Crystal, Symmetry, System, Functional, Lowest ω_opt(Γ) (< 0 if imaginary) [1/cm]
Li-Pt-Ga compound LiPtGa2, Fm-3m, -, GGA-PBEsol, 127.6
TiSe2O6, P21/c, (100) in-plane biaxial strain of +1.5%, SevenNet-0 (machine-learned potential), 28.22
AlZrCN, P4/mmm, +1.5% biaxial strain in the (001) plane, GGA-PBE, -78.95
ordered GaTe0.5Se0.5, R3m, -, PBE+D3(BJ), 49.30